Q: What does MS0 give for Na2TaNbO6 (Imm2) (remark: doubtful: it includes the strain energy of another functional's geometry)?
A: The ΔHf is -2.72 eV atom⁻¹.